HSE06@PBE gives SnWO$_{5}$ (I4mm) (under 1.5 GPa) a calculated band gap of 3.9 eV.
GGA-PBE gives a sheet of SnGeS$_{4}$ a calculated band gap of 1.0 eV.
r2SCAN meta-GGA predicts that AgTaO3 (Pm-3m) has a calculated band gap of 2.4 eV.
PBE0@PBE gives Y2InGaO6 (R3) (at 8 GPa) a calculated band gap of 5.4 eV.
r2SCAN meta-GGA gives CaCl2-type CaBr$_{2}$ (+2.4% (100) biaxial strain) a calculated band gap of 5.1 eV.
GGA-PBE gives InLiS (C2/m) a calculated band gap of 0.0 eV.
PBE+D3(BJ) gives Al4PAs3 (Pmm2) (+2% biaxial strain in the (001) plane) a calculated band gap of 1.2 eV.
GGA-PBE gives Ni6AlGe (P4/mmm) (+3.6% shear strain between [001] and [110]) a calculated band gap of 0.0 eV.
GW (G0W0 from PBE) predicts that LiInPCl (R3m) has a calculated band gap of 1.7 eV.
GGA-PBE predicts that Ca$_{2}$LaFeO$_{6}$ (R$\bar{3}$) (remark: doubtful) has a calculated band gap of 0.7 eV.
HSE06@PBE gives cubic perovskite CsHgF3 (Pm-3m) a calculated band gap of 2.6 eV.
GGA-PBE predicts that Zr$_{2}$Ti$_{4}$NbN$_{7}$ (R$\bar{3}$m) (under 3 GPa) has a calculated band gap of 0.0 eV.